Simulation summary

An O atom (neighbours Ga at 1.82 Å (which has 4 O), Zn at 1.91 Å (4 O), Ga at 1.92 Å (4 O); 2.49 Å from the defect) at interstitial H (charge -1; as H on metal; nearest metals Zn at 1.7 Å, Ga at 1.8 Å, Ga at 3.0 Å, Zn at 3.3 Å and Ga at 3.3 Å) in InGaZnO$_{4}$ quenched into the amorphous state at 3 K ps⁻¹ was studied in r2SCAN ΔSCF (remark: not checked against measurements; a learned potential made the glass; usually not the lowest form at this charge; includes a lasting rearrangement of the glass; without the cell's charged background, about 0.2 eV higher per unit of positive charge), where its O 1s core-level shift (CLS) from the mean O binding energy in the pristine film equals -0.05 eV.